First-principles data

[r2SCAN+D3(BJ)+SOC] ordered CdS₀.₇₅Te₀.₂₅ [Amm2]: formation energy from the elements = -0.73 eV/atom
[DFT-r2SCAN] Pb₃In₂O₅Se [P4/mmm]: formation energy from the elements = -1.23 eV/atom
[PET-OMAD-S (machine-learned potential)] La₂CuAuZn₄Ge₂ [Amm2]: formation energy from the elements = -0.53 eV/atom
[DFT-PBEsol] InGa₂Al₂Sb₅ [Imm2]: formation energy from the elements = -0.10 eV/atom
[DFT-PBEsol] BeCd₂Hg₂Se₅ [I-4m2]: formation energy from the elements = -0.42 eV/atom
[MS-B86bl] AlTaW₄ [Cmmm]: formation energy from the elements = 0.02 eV/atom
[DFT-HSE06] WVC₂ [Amm2] (remark: doubtful: it includes the strain energy of another functional's geometry): formation energy from the elements = -0.16 eV/atom
[DFT (LDA)] MgScCoNi₃ [R3m] (remark: doubtful: it includes the strain energy of another functional's geometry): formation energy from the elements = -0.36 eV/atom